K2Mg3SnP4 (C222)
functional: TASK
computed minimum direct band gap: 2.531 eV

MgBiO3 (R3)
functional: DD-r²SCANH
computed minimum direct band gap: 3.192 eV

ordered PbS$_{0.8}$Te$_{0.2}$ (R$\bar{3}$m)
functional: PBE0
computed minimum direct band gap: 1.456 eV

GeSi$_5$ (P3m1), -2.25% biaxial strain in the (0001) plane, other dimensions held
functional: HSE06
computed minimum direct band gap: 2.345 eV

ZnAl$_2$HfN$_4$ (I$\bar{4}$2m)
functional: HSE06
computed minimum direct band gap: 4.438 eV
isotropic shear modulus μ (Hill approximation): 79.70 GPa
E$_{Hill}$: 208.7 GPa
elastic stiffness coefficient c$_{11}$: 234.7 GPa
elastic stiffness coefficient c$_{12}$: 149.9 GPa
elastic stiffness coefficient c$_{13}$: 150.2 GPa

GeSSe (Cc)
functional: HSE12s
computed minimum direct band gap: 3.344 eV

Ra$_2$AsI (R$\bar{3}$m), -2% uniaxial strain along [11-20]
functional: HSE06
computed minimum direct band gap: 1.877 eV

ordered Mg$_{0.2}$Zn$_{0.8}$S$_{0.2}$Se$_{0.8}$ (R3m), at 4.5 GPa
functional: PBEsol+U
computed minimum direct band gap: 1.808 eV